DD-r2SCAN gives the v_O-Sc_Hf associate in HfO2 (space group No. 29) (lowest-energy configuration for each charge state) (remark: its two charges lie on unlike sites or axes; not checked against measurements) a charge-state transition level (0/-1) referenced to the VBM of 4.80 eV, a shift per unit pressure of the (0/-1) defect level measured from the valence band edge, ET − EV of -4 meV/GPa and a pressure coefficient of the depth of the (0/-1) charge transition level below the conduction band edge of 15 meV/GPa.